Computed values

According to PBE against the same mixture, yttrium dodecaboride in Fm-3m (compare: mixture) has an energy in PBE above the mixture of its competing phases of -19 meV per atom.